Calculated properties

[HSE06] rutile-type WO2, (101) surface plane, 4.7 Å thick layer (remark: doubtful): CBM depth below vacuum = 3.6 eV
[r2SCAN+SOC] Pd1 Pt1 Sb2 (No. 164), (10-10) surface plane, 10.7 Å thick layer: calculated Eg = 0.0 eV
[PBEsol] rhombohedral Mn5Al8, Ti-for-Al substitution (next to 8 Al and 3 Mn), 1 out of 16: ΔE_sub = -0.7 eV
[HSE06] Ni3AuC (Pm-3m), Ga substituting for Au, 1 in 8 (remark: doubtful: the run may have ended in a false, metastable or unconverged electronic or spin state): N(E) within ~0.4 eV of EF = 0.292 states/eV per atom, spin polarization near EF = -4.61 %, cell spin magnetic moment = 9.868 μ_B, maximum site-projected spin moment = 0.418 μ_B